RPBE ΔSCF on r2SCAN+rVV10 geometries predicts that a Cl atom (bonded to Mo, and to Ta of the surface; Cl-Mo 2.52 Å, Cl-surface Ta 2.46 Å; one of 2 alike) of intact adsorbed MoCl5 on bare cubic TaN(100), distorted (coverage 0.65 per nm²) (remark: not checked against measurements; the thin slab distorts; the surface is metastable, as it has a lower form; may be in another magnetic state; the slab is probably too thin, so it may be 0.4 eV off) has a BE(Cl 2p3/2) + Φ(adsorbate-free surface) − BE(Cl 2p3/2, Cl bonded to H in HCl gas) of -5.16 eV.

PBE0-D3(BJ)//ωB97X-D3(BJ) gives the gas-phase dissociation AsMe2(NEtMe) → AsMe2 + NEtMe (remark: not checked against measurements) a ΔE<sub>diss</sub>(0 K) of 2.27 eV.